Simulation summary

Compound  Case  Functional  Remark  Zero-point-corrected log10 of the reverse reaction rate in s⁻¹ at 125 °C  Zero-point-corrected log10 of the reverse reaction rate in s⁻¹ at 400 °C
oxygen vacancy near the HfSiO₄/Si(001) interface  7.1 Å into the amorphous HfSiO4 from interface 1, the upper (001) face of Si against HfSiO4, total charge +1, reaction: H in the O vacancy → the vacancy + H on a nearby anion  r²SCAN + transition-state theory with a kT/h prefactor  one path at one site in one model; the products have a lower arrangement; not checked against measurements  10.6  11.8
threefold-coordinated C atom with one dangling bond and three Si neighbours, near the interface between SiO₂ and the polar (0001) and (000-1) faces of 4H-SiC (model no. 3)  0.8 Å into the 4H-SiC from interface 2, the C face, (000-1), of 4H-SiC against SiO2, total charge 0, reaction: C• + H2 → C-H + H  HSE06 + transition-state theory with a kT/h prefactor  one path at one site in one model; this method missed its lab check  10.5  11.7
V_O near the interface of SiO₂ on Si₀.₅Ge₀.₅(001), Si₀.₅Ge₀.₅ lattice-matched in plane to Si  5.7 Å into the amorphous SiO2 from interface 1, total charge 0, reaction: Si-Si + a free H atom → Si• + H-Si, or a bridge of H  r²SCAN+rVV10 + transition-state theory with a kT/h prefactor  one path at one site in one model; not checked against measurements  -5.5  2.2
O vacancy near the HfO₂/SiO₂/Si₀.₇₅Ge₀.₂₅(001) interface (Si₀.₇₅Ge₀.₂₅ strained to Si)  0.7 Å into the amorphous SiO2 from interface 1, the upper (001) face of Si0.75Ge0.25 against SiO2, total charge 0, reaction: Si-Si + HF → Si-F + H-Si  r²SCAN + transition-state theory with a kT/h prefactor  one path at one site in one model; the products have a lower arrangement; not checked against measurements  -20.6  -6.7
near-interfacial V_O in an amorphous Al₂O₃/SiO₂ bilayer, both layers amorphous  6.1 Å into the amorphous SiO2 from interface 1, total charge 0, reaction: among the atoms of Si-Si + HF, a step that breaks F-H and forms Si-H and Si-F  r²SCAN + transition-state theory with a kT/h prefactor  one path at one site in one model; a more direct path may be much lower; may include a change elsewhere in the stack; not checked against measurements  -40.9  -18.7
a Si dangling bond (backed by three Si) near the interface of HfO2 on Si(001)  0.6 Å into the Si from interface 1, the upper (001) face of Si against HfO2, total charge +1, reaction: Si-H → bare Si + H in a nearby bond  HSE06 + transition-state theory with a kT/h prefactor  one path at one site in one model; this method missed its lab check  1.3  6.3
O vacancy near the HfO₂/SiO₂/Si₀.₅Ge₀.₅(001) interface (Si₀.₅Ge₀.₅ strained to Si)  0.3 Å into the Si0.5Ge0.5 from interface 1, the upper (001) face of Si0.5Ge0.5 against SiO2, total charge 0, reaction: Si-Si + H2O → Si-OH + H-Si  HISS + transition-state theory with a kT/h prefactor  one path at one site in one model; not checked against measurements  -9.6  -0.1
a regular Al-O bond near the interface of Al2O3 on As-terminated In0.5Ga0.5As(001)  1.0 Å into the amorphous Al2O3 from interface 1, the upper As-terminated (001) face of In0.5Ga0.5As against Al2O3, total charge 0, reaction: Al-O + HCl → Al-Cl + H-O  r²SCAN+rVV10 + transition-state theory with a kT/h prefactor  one path at one site in one model; the bonds that change differ from those named; an end point may not be fully relaxed; more than one step, with one saddle converged; not checked against measurements  -9.3  0.0